the gas-phase reaction AlF3(OMe2) → AlF3 + Me2O was studied in PBE0-D3(BJ), where its d(Al-O) to the leaving ligand in the reactant equals 1.898 angstrom, its Wiberg-Mayer bond order to the leaving group (total) equals 0.36, its reciprocal of the compliance constant of the bond that breaks equals 154 N/m, its QTAIM charge of the leaving ligand in the reactant equals 0.04 e and its electronic bond dissociation energy without fragment relaxation equals 186 kJ/mol.
Within PBE0-D3(BJ), the gas-phase reaction AlBr3(OH2) → AlBr3 + H2O is found to have a d(Al-O) to the leaving ligand in the reactant of 1.951 angstrom, a Wiberg-Mayer bond order to the leaving group (total) of 0.34, a reciprocal of the compliance constant of the bond that breaks of 116 N/m, a QTAIM charge of the leaving ligand in the reactant of 0.00 e and an electronic bond dissociation energy without fragment relaxation of 135 kJ/mol.
Within PBE0-D3(BJ), the gas-phase reaction Al(OH)3 → Al(OH)2 + OH is found to have a d(Al-O) to the leaving ligand in the reactant of 1.688 angstrom, a Wiberg-Mayer bond order to the leaving group (total) of 0.79, a reciprocal of the compliance constant of the bond that breaks of 416 N/m, a QTAIM charge of the leaving ligand in the reactant of -0.84 e and an electronic bond dissociation energy without fragment relaxation of 527 kJ/mol.
Within PBE0-D3(BJ), the gas-phase reaction AlMe2(OiPr) → AlMe2 + OiPr is found to have a d(Al-O) to the leaving ligand in the reactant of 1.697 angstrom, a Wiberg-Mayer bond order to the leaving group (total) of 0.82, a reciprocal of the compliance constant of the bond that breaks of 389 N/m, a QTAIM charge of the leaving ligand in the reactant of -0.85 e and an electronic bond dissociation energy without fragment relaxation of 486 kJ/mol.
Within PBE0-D3(BJ), the gas-phase reaction AlH2(OtBu) → AlH2 + OtBu is found to have a d(Al-O) to the leaving ligand in the reactant of 1.685 angstrom, a Wiberg-Mayer bond order to the leaving group (total) of 0.85, a reciprocal of the compliance constant of the bond that breaks of 400 N/m, a QTAIM charge of the leaving ligand in the reactant of -0.84 e and an electronic bond dissociation energy without fragment relaxation of 481 kJ/mol.
the gas-phase reaction AlMe2Cl(OMe2) → AlMe2Cl + Me2O was studied in PBE0-D3(BJ), where its d(Al-O) to the leaving ligand in the reactant equals 1.978 angstrom, its Wiberg-Mayer bond order to the leaving group (total) equals 0.34, its reciprocal of the compliance constant of the bond that breaks equals 100 N/m, its QTAIM charge of the leaving ligand in the reactant equals 0.00 e and its electronic bond dissociation energy without fragment relaxation equals 131 kJ/mol.
Within PBE0-D3(BJ), the gas-phase reaction AlH2(OH) → AlH2 + OH is found to have a d(Al-O) to the leaving ligand in the reactant of 1.696 angstrom, a Wiberg-Mayer bond order to the leaving group (total) of 0.84, a reciprocal of the compliance constant of the bond that breaks of 401 N/m, a QTAIM charge of the leaving ligand in the reactant of -0.85 e and an electronic bond dissociation energy without fragment relaxation of 535 kJ/mol.
the gas-phase reaction AlMe2(OSiMe3) → AlMe2 + OSiMe3 was studied in PBE0-D3(BJ), where its d(Al-O) to the leaving ligand in the reactant equals 1.691 angstrom, its Wiberg-Mayer bond order to the leaving group (total) equals 0.80, its reciprocal of the compliance constant of the bond that breaks equals 412 N/m, its QTAIM charge of the leaving ligand in the reactant equals -0.86 e and its electronic bond dissociation energy without fragment relaxation equals 561 kJ/mol.